hybrid DFT (HSE06) predicts that a nitrogen-site vacancy (V_N) in Hf3O3N2 (Cmcm, #63) (remark: further charges may be stable) has a (-/0) acceptor level above the valence band of 4.08 eV, a (-/0) acceptor level below the conduction band of 0.50 eV, a (2-/-) double acceptor level above the valence band of 4.37 eV and a (2-/-) double acceptor level below the conduction band of 0.21 eV.